Simulation summary

formula	symmetry	method	luminous transmittance of a 10 nm thick film [%]
Sr$_2$PtIrN$_2$	Pmmm, No. 47	DFT-r2SCAN	55
BaPtBi	P-6m2, No. 187	r2SCAN+rVV10	42
SrCaSn$_2$	P4/mmm, No. 123	DFT-r2SCAN	46
Ca$_2$SbS	R-3m, No. 166	r2SCAN+rVV10	74